crystal & space group & method & result \\
\hline
HfRuAl & #189 & r2SCAN & interband ε2 (0.5 eV) 61; interband ε2 (0.75 eV) 31; interband ε2 (1 eV) 32; interband ε2 (1.25 eV) 29; interband ε2 (1.5 eV) 22; interband ε2 (2 eV) 18 \\
LaRhAgGa$_{2}$ & #129 & r2SCAN & field gradient Vzz (Ag) -0.94 ×10²¹ V/m²; field gradient's asymmetry (Ag) 0.00 \\